{"compound": "Co2ZrSi2", "space_group": "I4/mmm", "system": "gallium incorporated on the cobalt sublattice, substitution level 1/10", "method": "N12", "DOS near EF (about ±0.4 eV) [states/eV per atom]": 0.607}
{"compound": "ZrCo2Ni4", "space_group": "I4/mmm", "system": "(101) surface, t_film = 7.3 Å", "method": "AM05", "magnetization M [μB per atom]": 0.61}
{"compound": "LaGe3", "space_group": "R-3m", "system": "neutral lanthanum-site vacancy (site 2 of 2), Ge-rich case, periodic cell with 48 atoms", "method": "r2SCAN", "ΔEf [eV]": 1.13}
{"compound": "ScHf5C6", "space_group": "C2/m", "system": "(010) surface, t_film = 9.8 Å", "method": "HSE12s", "DOS near EF (about ±0.2 eV) [states/eV per atom]": 0.294}
{"compound": "Ru2Cl5I", "space_group": "Amm2", "system": "manganese incorporated on the ruthenium sublattice, substitution level 1/8", "method": "r2SCAN", "remark": "doubtful: it includes the strain energy of another functional's geometry", "substitutional energy [eV]": -2.23}
{"compound": "Hf3Mn8Al", "space_group": "P3m1", "method": "r2SCAN", "DOS near EF (about ±0.4 eV) [states/eV per atom]": 0.823, "spin polarization near the Fermi level [%]": 11.84, "largest local magnetic moment (spin contribution) [Bohr magnetons]": 2.519}
{"compound": "NiO", "space_group": "R-3m", "system": "lead incorporated on the nickel sublattice, substitution level 1/14", "method": "BLYP+U", "M_tot per cell [Bohr magnetons]": 2, "largest local magnetic moment (spin contribution) [Bohr magnetons]": 1.732}
{"compound": "La3Ag2Al7", "space_group": "R-3m", "method": "r2SCAN+rVV10", "DOS near EF (about ±0.4 eV) [states/eV per atom]": 0.388}